Task: estimate the WC result for VWFe4 (space group F-43m) (remark: doubtful).
Answer: density of states within about 0.2 eV of the Fermi energy 1.508 states/eV per atom, spin polarization near the Fermi level -8.63 % and highest spin magnetic moment among all atomic sites 1.407 Bohr magnetons